1. SrRh2GeSi (P4/nmm): r²SCAN dNN(Rh–Si) 2.44 Å, dNN(Rh–Ge) 2.51 Å, dNN(Sr–Rh) 3.22 Å
2. EuHf(BO3)2 (R-3): r²SCAN dNN(B–O) 1.37 Å, dNN(Hf–O) 2.08 Å, dNN(Eu–O) 2.56 Å
3. ZrNi4B4 (zirconium nickel boride) (P42/nmc): r²SCAN nearest-neighbour spacing d(B–B) 1.72 Å, dNN(Ni–B) 2.05 Å, dNN(Zr–Ni) 2.81 Å
4. Na2BiSbO4 (C2): r²SCAN dNN(Sb–O) 1.96 Å, dNN(Bi–O) 2.11 Å, dNN(Na–O) 2.31 Å
5. intermetallic Fe2NiAl3 (Pmmm): r²SCAN dNN(Ni–Al) 2.48 Å, dNN(Fe–Al) 2.56 Å
6. intermetallic Hf6CoRh5 (Cmmm): r²SCAN dNN(Hf–Co) 2.79 Å, dNN(Hf–Rh) 2.79 Å
7. Ba6Sr5Ca (Immm): r²SCAN dNN(Ba–Ca) 4.22 Å, dNN(Ba–Sr) 4.26 Å
8. VCr3Ni12 (P4/mmm): r²SCAN nearest-neighbour spacing d(Ni–Ni) 2.46 Å, dNN(V–Ni) 2.46 Å, dNN(Cr–Ni) 2.48 Å
9. CrVO4 (chromium vanadium oxide) (C2/m): r²SCAN+U dNN(V–O) 1.64 Å, dNN(Cr–O) 1.92 Å
10. LaInAl (Immm): r²SCAN nearest-neighbour spacing d(Al–Al) 2.54 Å, dNN(In–Al) 2.66 Å, dNN(La–In) 3.45 Å
11. Tl3BaMn2F9 (thallium barium manganese fluoride) (P-3m1): r²SCAN+U dNN(Mn–F) 2.05 Å, dNN(Ba–F) 2.56 Å, dNN(Tl–F) 2.76 Å
12. BiNi2Te3 (C2/m): r²SCAN+rVV10 dNN(Ni–Te) 2.52 Å, dNN(Bi–Ni) 2.67 Å
13. Cs2Y2PaSe6 (cesium yttrium protactinium selenide) (C2/m): r²SCAN+rVV10 dNN(Pa–Se) 2.87 Å, dNN(Y–Se) 2.87 Å, dNN(Cs–Se) 3.59 Å
14. CsCu2PtCl8 (cesium copper platinum chloride) (R-3): r²SCAN+rVV10 dNN(Cu–Cl) 2.18 Å, dNN(Pt–Cl) 2.35 Å, dNN(Cs–Cl) 3.59 Å
15. ZnIn6Sb2 (zinc indium antimonide) (P-62m): r²SCAN+rVV10 dNN(Zn–In) 2.90 Å, dNN(In–Sb) 3.04 Å
16. K2PbHfTe4 (potassium lead hafnium telluride) (P2/m): r²SCAN+rVV10 dNN(Hf–Te) 2.89 Å, dNN(Pb–Te) 3.18 Å, dNN(K–Te) 3.38 Å
17. La5CTe4 (I4): r²SCAN+rVV10 dNN(La–C) 2.58 Å, dNN(La–Te) 3.18 Å
18. Sc3Pd2PtIn3 (P-62m): r²SCAN dNN(Pt–In) 2.73 Å, dNN(Pd–In) 2.78 Å, dNN(Sc–Pd) 2.92 Å
19. BaCaAu2 (P63/mmc): r²SCAN dNN(Ca–Au) 2.99 Å, dNN(Ba–Au) 3.45 Å
20. BaAg(SeO4)2 (P-1): r²SCAN dNN(Se–O) 1.63 Å, dNN(Ag–O) 2.18 Å, dNN(Ba–O) 2.91 Å
21. intermetallic YPd4Au (F-43m): r²SCAN nearest-neighbour spacing d(Pd–Pd) 2.63 Å, dNN(Pd–Au) 3.10 Å, dNN(Y–Pd) 3.10 Å
22. ScRhSb (scandium rhodium antimonide) (Pnma): r²SCAN dNN(Rh–Sb) 2.59 Å, dNN(Sc–Rh) 3.02 Å
23. CsLi2I3 (cesium lithium iodide) (P-4m2): r²SCAN+rVV10 dNN(Li–I) 2.75 Å, dNN(Cs–I) 3.90 Å
24. intermetallic ZrPt2Zn (Pmmn): r²SCAN dNN(Pt–Zn) 2.72 Å, dNN(Zr–Pt) 2.74 Å